Computed values

Ba8ScCr7F40 (P1) by r2SCAN+U -> shear modulus of elasticity 25 GPa, modulus of elasticity 64 GPa
monoclinic Pd4SnAs (#11) by DFT (r2SCAN) -> shear modulus of elasticity 19 GPa, modulus of elasticity 55 GPa
V3Si2 (P4/mbm) by DFT (PBEsol) -> shear modulus of elasticity 109 GPa, modulus of elasticity 276 GPa
hexagonal Nb3S4 (#176) by r2SCAN+rVV10 -> shear modulus of elasticity 55 GPa, modulus of elasticity 139 GPa
hexagonal Hf5Ge3 (#193) by r2SCAN+rVV10 -> shear modulus of elasticity 85 GPa, modulus of elasticity 214 GPa
trigonal Li5Cu2Ge2 (#164) by r2SCAN+rVV10 -> shear modulus of elasticity 42 GPa, modulus of elasticity 97 GPa
orthorhombic Sr4Ni (#63) by r2SCAN+rVV10 -> shear modulus of elasticity 10 GPa, modulus of elasticity 24 GPa
Lu2Ir3Al (P63/mmc) by DFT (r2SCAN) -> shear modulus of elasticity 79 GPa, modulus of elasticity 209 GPa
BiZr2NbO8 (P-1) by r2SCAN+rVV10 -> shear modulus of elasticity 69 GPa, modulus of elasticity 179 GPa
cubic Pd7Te (#225) by DFT (PBEsol) -> shear modulus of elasticity 36 GPa, modulus of elasticity 102 GPa
tetragonal Rb3Br2Cl (#123) by r2SCAN+rVV10 -> shear modulus of elasticity 12 GPa, modulus of elasticity 31 GPa
cubic Ni3In (#221) by DFT (PBEsol) -> shear modulus of elasticity 73 GPa, modulus of elasticity 193 GPa
monoclinic C12N2F10 (#15) by r2SCAN+rVV10 -> shear modulus of elasticity 8 GPa, modulus of elasticity 22 GPa
tetragonal FeCo4Ni4 (#139) by DFT (r2SCAN) -> shear modulus of elasticity 83 GPa, modulus of elasticity 222 GPa
rhombohedral Ag3BiTe4 (#160) by r2SCAN+rVV10 -> shear modulus of elasticity 6 GPa, modulus of elasticity 17 GPa
HfTi3O8 (P-1) by DFT (r2SCAN) -> shear modulus of elasticity 70 GPa, modulus of elasticity 182 GPa